SrW₄Ge in Pmma; DFT (r2SCAN); volume: 20.9 Å³ per atom
Cr₂SnTe₅ in P3; r2SCAN+rVV10; ρ_calc: 6.29 g/cm^3; decomposition energy ΔE_d (compound minus competing phases): 36 meV/atom; E_coh: 3.26 eV/atom; DOS(E_F): 0.37 per eV per atom
Sc₂IrO₅ in R3̄m; DFT (r2SCAN) (remark: the magnetic order is undecided); max. atomic moment: 0.24 μ_B; net magnetization: 0.06 T; unsigned degree of spin polarisation at E_F: 29 %; energy gain of the FM state over the most stable alternative spin configuration: 0.0 meV per magnetic atom
Li₂CuFeO₄ in P2/c; r2SCAN+U; K_0: 111 GPa